Simulation summary

We ran r2SCAN on Fe13Sn3 (space group Pm-3m) and found that its formation energy is 0.07 eV atom⁻¹.

We ran r²SCAN+rVV10 on ZnMoB4C16N16 (space group P-3m1, no. 164) and found that its formation energy is 0.21 eV atom⁻¹.

When Ba23Sr8AgO32 (space group P4/mmm, no. 123) is calculated with r²SCAN0, the formation energy is -2.67 eV atom⁻¹.

When NaTh4Se5 (space group I4/mmm, no. 139) is calculated with r2SCAN, the formation energy is -1.73 eV atom⁻¹.